HISS predicts that a near-interface V_O for SiO2 on polar 4H-SiC faces, model 3 (a-SiO2, 0.8 Å from interface 1 with the Si-terminated (0001) face of 4H-SiC) (remark: one site in one model; shallow levels aren't counted) has a stable charge state in the p-type limit (E_F at the top of the 4H-SiC valence band) of 2 e and an equilibrium charge state at E_F = E_C in 4H-SiC of 0.00 e.